First-principles data

ωB97M-V//ωB97X-D3(BJ) predicts that gas-phase OH⁺ formation via e⁻ + ZrCl₂(OH)₂ → ZrCl₂(OH) + OH⁺ + 2e⁻ (remark: not checked against measurements) has a thermochemical onset at 0 K of 18.35 eV.
B2GP-PLYP-D3(BJ)//ωB97X-D3(BJ) gives the gas-phase dissociative ionization e⁻ + CF3OO → CF3O⁺ (much stretched) + O + 2 e⁻ (parent molecule: trifluoromethylperoxyl radical) (remark: not checked against measurements; DFT may falsely share the charge between the ion's pieces) a thermochemical onset at 0 K of 15.18 eV.
r²SCAN-D4//ωB97X-D3(BJ) predicts that the gas-phase ion-pair formation e⁻ + MoOCl(OMe) → MoO(OMe)⁺ + Cl⁻ + e⁻ (remark: not checked against measurements) has a thermochemical onset at 0 K of 8.54 eV.
ωB97M-V//ωB97X-D3(BJ) gives the gas-phase ion-pair formation e⁻ + SeCl(NCO) → SeCl⁺ + NCO⁻ + e⁻ (remark: not checked against measurements) a thermochemical onset at 0 K of 8.28 eV.
r²SCAN-D4//ωB97X-D3(BJ) gives the gas-phase ion-pair formation e⁻ + RuCpEt → RuEt⁺ (rearranged) + Cp⁻ + e⁻ (remark: not checked against measurements) a thermochemical onset at 0 K of 9.17 eV.
B2GP-PLYP-D3(BJ)//ωB97X-D3(BJ) gives the gas-phase ion-pair formation e⁻ + Sb(vinyl)3 → Sb(vinyl)2⁺ + C2H3⁻ + e⁻ (remark: not checked against measurements) a thermochemical onset at 0 K of 9.21 eV.
r²SCAN-D4//ωB97X-D3(BJ) predicts that the gas-phase dissociative electron attachment e⁻ + SnMe3(OSiMe3) → SnMe2(OSiMe3) + CH3⁻ (remark: not checked against measurements) has a thermochemical onset at 0 K of 2.78 eV.
B2GP-PLYP-D3(BJ)//ωB97X-D3(BJ) predicts that the gas-phase dissociative electron attachment e⁻ + InH2(iPr) → InH2 + iPr⁻ (remark: not checked against measurements) has a thermochemical onset at 0 K of 2.64 eV.
ωB97M-V//ωB97X-D3(BJ) gives dissociative electron capture by gaseous HOBr to give OH + Br⁻ (remark: not checked against measurements) a thermochemical onset at 0 K of -1.20 eV.
ωB97M-V//ωB97X-D3(BJ) predicts that the O⁻ + RuCl₂⁺ ion-pair channel of gas-phase RuOCl₂ under electron impact (remark: not checked against measurements; unsure, as CCSD(T) disagrees; a ground state's spin is unsure) has a thermochemical onset at 0 K of 12.35 eV.
r²SCAN-D4//ωB97X-D3(BJ) gives the ionizing electron–CF₃CHFCF₃ collision in the gas phase that yields the CF₃CHF cation, a neutral CF₃ fragment and 2 free electrons (parent molecule: 1,1,1,2,3,3,3-heptafluoropropane) a thermochemical onset at 0 K of 13.33 eV.
ωB97M-V//ωB97X-D3(BJ) predicts that the gas-phase dissociative ionization e⁻ + BF3(PMe3) → BF3⁺ + PMe3 + 2 e⁻ (remark: not checked against measurements) has a thermochemical onset at 0 K of 15.87 eV.